Formula & Space group & Method & Result \\
\hline
CsLiYCl$_5$ & C2/c, No. 15 & r2SCAN+rVV10 & number of electrons in occupied 5p states per Cs atom 6.0; cesium 5p band centre (filled states only, valence band top at zero) -5.44 eV; number of electrons in occupied 4d states per Y atom 1.6; number of electrons in occupied 3p states per Cl atom 5.6; chlorine 3p band centre (filled states only, valence band top at zero) -0.97 eV \\
Ti$_4$CrSi$_3$ & I4/mcm, No. 140 & r²SCAN & number of electrons in occupied 3d states per Ti atom 3.0; centre of gravity of the occupied Ti 3d states with respect to the Fermi energy -1.72 eV; number of electrons in occupied 3d states per Cr atom 5.2; centre of gravity of the occupied Cr 3d states with respect to the Fermi energy -2.19 eV; number of electrons in occupied 3p states per Si atom 3.2; centre of gravity of the occupied Si 3p states with respect to the Fermi energy -3.32 eV \\
Pd$_3$Si & I-4, No. 82 & r²SCAN & number of electrons in occupied 4d states per Pd atom 9.3; centre of gravity of the occupied Pd 4d states with respect to the Fermi energy -3.19 eV; number of electrons in occupied 3p states per Si atom 2.7; centre of gravity of the occupied Si 3p states with respect to the Fermi energy -4.64 eV \\
La$_3$RuGe & Pm, No. 6 & r²SCAN & number of electrons in occupied 5d states per La atom 2.1; centre of gravity of the occupied La 5d states with respect to the Fermi energy -2.04 eV; number of electrons in occupied 4f states per La atom 0.2; centre of gravity of the occupied La 4f states with respect to the Fermi energy -1.75 eV; number of electrons in occupied 4d states per Ru atom 7.3; centre of gravity of the occupied Ru 4d states with respect to the Fermi energy -2.53 eV \\
La$_{12}$ZrCo$_7$ & R-3, No. 148 & r²SCAN & number of electrons in occupied 5d states per La atom 2.3; centre of gravity of the occupied La 5d states with respect to the Fermi energy -1.57 eV; number of electrons in occupied 4f states per La atom 0.2; centre of gravity of the occupied La 4f states with respect to the Fermi energy -1.33 eV; number of electrons in occupied 4d states per Zr atom 3.1; centre of gravity of the occupied Zr 4d states with respect to the Fermi energy -2.31 eV \\
Ba$_2$Pu$_2$O$_7$ & Imma, No. 74 & r2SCAN+U & number of electrons in occupied 2p states per O atom 4.8; oxygen 2p band centre (filled states only, valence band top at zero) -2.46 eV \\
La$_2$Pt$_2$Cu & C2/m, No. 12 & r²SCAN & number of electrons in occupied 3d states per Cu atom 9.7; centre of gravity of the occupied Cu 3d states with respect to the Fermi energy -3.05 eV \\
LaPd$_2$Zn$_5$ & Immm, No. 71 & r²SCAN & number of electrons in occupied 3d states per Zn atom 10; centre of gravity of the occupied Zn 3d states with respect to the Fermi energy -7.34 eV \\
LaYInSn & Amm2 & r²SCAN & number of electrons in occupied 5s states per In atom 1.1; centre of gravity of the occupied In 5s states with respect to the Fermi energy -5.46 eV; number of electrons in occupied 5p states per In atom 2.2; centre of gravity of the occupied In 5p states with respect to the Fermi energy -1.80 eV; number of electrons in occupied 5s states per Sn atom 1.3; centre of gravity of the occupied Sn 5s states with respect to the Fermi energy -7.45 eV \\
BaZn$_2$Sn$_2$ & I4/mmm, No. 139 & r²SCAN & number of electrons in occupied 5p states per Sn atom 3.8; centre of gravity of the occupied Sn 5p states with respect to the Fermi energy -2.70 eV \\
HfAu$_4$Ga & Cmmm, No. 65 & r²SCAN & number of electrons in occupied 5d states per Hf atom 3.1; centre of gravity of the occupied Hf 5d states with respect to the Fermi energy -3.61 eV; number of electrons in occupied 5d states per Au atom 9.6; centre of gravity of the occupied Au 5d states with respect to the Fermi energy -5.43 eV; number of electrons in occupied 4s states per Ga atom 1.4; centre of gravity of the occupied Ga 4s states with respect to the Fermi energy -7.11 eV \\
Cs$_2$KPdF$_6$ & I4/mmm, No. 139 & r²SCAN & number of electrons in occupied 2p states per F atom 5.7; fluorine 2p band centre (filled states only, valence band top at zero) -3.59 eV \\